Computed values

Crystal  Space group  Method  Remark  Average volume per atom [Å³ per atom]
tetragonal Co6TiTaSc4  I4/mmm, No. 139  r²SCAN  doubtful  15
rhombohedral CuAg3Se2  R32, No. 155  PET-OMAD-S (machine-learned potential)  -  20